## SrLuTcH6 in #216
DFT-r2SCAN results
formation energy from the elements: -0.59 eV atom⁻¹

## BaCdSbAs in #44
DFT-HSE06 results
theoretical Eg (direct): 0.53 eV

## BaAlSi in #198
DFT-r2SCAN results
formation energy from the elements: -0.37 eV atom⁻¹

## zinc indium sulfide in #186
r2SCAN+rVV10 results
ρ: 4.42 g/cm3
E_compound − E_competing phases: 79 meV per atom
atomization energy per atom: 3.51 eV atom⁻¹
experiment: ZnIn2S4 ((III)a layered polytype, R3m): density = 4.42 g/cm³

## cadmium cyanamide in #160
DFT-r2SCAN results
formation energy from the elements: 0.10 eV atom⁻¹

## Cu2HgZrSe4 in #121
DFT-r2SCAN results
formation energy from the elements: -0.62 eV atom⁻¹

## sodium tantalate in #148, gap: HSE06, wavelength: 589, thickness: 500
r2SCAN with independent particles and HSE06's gap, at 589 nm results
real part of the refractive index at 589 nm (provided the direct gap exceeds the photon energy): 1.92
birefringence at 589 nm (if below the direct band gap): 0.147

## ThIn3 in I4/mmm
DFT-r2SCAN results
formation energy from the elements: -0.34 eV atom⁻¹